Simulation summary

Crystal, Symmetry, Case, Theory, Remark, Result
SnSi3 (tin silicide), #164, -, PBEsol, -, lattice constant a 4.016 Å; unit-cell parameter c 13.31 Å
In8O11N, #1, distant dopant pair, LDA, "doubtful: the cells may differ in a second way, such as a distortion that only some of them made, so their differences needn't come from the stated change", pair binding energy (negative = bound) 0.057 eV